Q: What does DFT (PBEsol) give for FrBrCl (C2/m, #12)?
A: The static dielectric constant ε_0 is 9.

Task: estimate the DFT (PBEsol) result for Na2PdS2 (Immm, #71) (remark: doubtful).
Answer: static dielectric constant ε_0 14

Q: What does DFT (PBEsol) give for LiHClBr (Cm, #8)?
A: The static dielectric constant ε_0 is 5.

Q: What does r2SCAN meta-GGA give for ordered MgSn0.5Ge0.5As2 (I-4, #82) (remark: doubtful)?
A: The static dielectric constant ε_0 is 12.

Task: estimate the r2SCAN+D4 result for RbO2Cl (Cmcm, #63).
Answer: static dielectric constant ε_0 5

Task: estimate the DFT (PBEsol) result for YScIn2N4 (C2/m, #12) (-2.4% biaxial strain in the (001) plane).
Answer: static dielectric constant ε_0 49

Task: estimate the DFT (PBEsol) result for Li3Ti3Ir3SnSi2 (Imm2, #44) (remark: doubtful).
Answer: static dielectric constant ε_0 31

Task: estimate the r2SCAN meta-GGA result for Ba2SrH3O3Br3 (R3, #146) (+2% uniaxial strain along [11-20], other dimensions held).
Answer: static dielectric constant ε_0 9

Task: estimate the DFT (PBEsol) result for Mg2CdSe3 (Cc, #9).
Answer: static dielectric constant ε_0 8

Task: estimate the DFT (PBEsol) result for In2Te5 (diindium pentatelluride) (I4/m, #87) (remark: doubtful).
Answer: static dielectric constant ε_0 25

Q: What does DFT (PBEsol) give for SrCoO6Br (P312, #149) (+1% uniaxial strain along [0001], other dimensions held) (remark: doubtful)?
A: The static dielectric constant ε_0 is 13.

Task: estimate the r2SCAN meta-GGA result for NaSr2InI2Br4 (P1, #1).
Answer: static dielectric constant ε_0 9

Q: What does r2SCAN meta-GGA give for CsRbYInO4 (P2/m, #10)?
A: The static dielectric constant ε_0 is 14.

Q: What does DFT (PBEsol) give for RbKNaTiOF5 (Imm2)?
A: The static dielectric constant ε_0 is 10.

Q: What does r2SCAN meta-GGA give for wurtzite-derived Mg2PN3 (+1% uniaxial strain along [001], other dimensions held)?
A: The static dielectric constant ε_0 is 9.

Q: What does DFT (PBEsol) give for CsYLuF7 (Amm2)?
A: The static dielectric constant ε_0 is 8.

Q: What does r2SCAN+D3(BJ) give for Ga5N3O3 (Pmm2, #25)?
A: The static dielectric constant ε_0 is 9.

Q: What does r2SCAN meta-GGA give for Sr2ZrTiO6 (C2/m) (+1.6% biaxial strain in the (001) plane)?
A: The static dielectric constant ε_0 is 118.

Q: What does r2SCAN meta-GGA give for ZnTiO3 (zinc metatitanate) (P-1, #2) (-1% biaxial strain in the (001) plane)?
A: The static dielectric constant ε_0 is 14.
Experimentally, unstrained ZnTiO3 (R-3) has a static permittivity of 19 (microwave dielectric resonator).

Q: What does r2SCAN meta-GGA give for ScBiO3 (Cc) (+3% biaxial strain in the (100) plane)?
A: The static dielectric constant ε_0 is 34.

Task: estimate the r2SCAN meta-GGA result for defect chalcopyrite cadmium aluminum selenide (I-4, #82) (on the lattice of MgAl2Se4).
Answer: static dielectric constant ε_0 8

Q: What does r2SCAN meta-GGA give for Ba2HgO2Br2 (C2/m) (-1.2% uniaxial strain along [001])?
A: The static dielectric constant ε_0 is 10.

Q: What does r2SCAN meta-GGA give for Ba2ZnO3 (C2/c, #15)?
A: The static dielectric constant ε_0 is 19.

Task: estimate the r2SCAN meta-GGA result for ordered LiCl0.75Br0.25 (Pm-3m, #221).
Answer: static dielectric constant ε_0 17

Q: What does r2SCAN meta-GGA give for CaSiTeO6 (P-6c2, #188) (+3% uniaxial strain along [0001])?
A: The static dielectric constant ε_0 is 9.

Task: estimate the DFT (PBEsol) result for ordered AlP0.875As0.125 (F-43m, #216) (remark: doubtful).
Answer: static dielectric constant ε_0 11

Task: estimate the DFT (PBEsol) result for RbCaSbCl6 (P312, #149).
Answer: static dielectric constant ε_0 8

Task: estimate the r2SCAN meta-GGA result for Rb2Li2ThO4 (C2/m, #12) (+2.25% biaxial strain in the (010) plane).
Answer: static dielectric constant ε_0 14

Task: estimate the DFT (PBEsol) result for HgAl2SeTe3 (P1, #1) (remark: doubtful).
Answer: static dielectric constant ε_0 13

Task: estimate the r2SCAN meta-GGA result for Ag2ZnSiSe2S2 (Pc, #7).
Answer: static dielectric constant ε_0 9

Task: estimate the r2SCAN meta-GGA result for InTaO4 (indium tantalate) (C2/m, #12) (+0.75% uniaxial strain along [010]).
Answer: static dielectric constant ε_0 15

Task: estimate the r2SCAN meta-GGA result for AgBSeS (Cc).
Answer: static dielectric constant ε_0 9